Ca<sub>3</sub>Bi<sub>3</sub>As<sub>2</sub>PSe<sub>2</sub>S in P1
functional: WC
remark: doubtful: it includes the strain energy of another functional's geometry
energy relative to the composition-weighted average of Ca<sub>3</sub>Bi<sub>3</sub>As<sub>2</sub>PS<sub>3</sub> and Ca<sub>3</sub>Bi<sub>3</sub>As<sub>2</sub>PSe<sub>3</sub> in their Cm forms: 2.587 meV per atom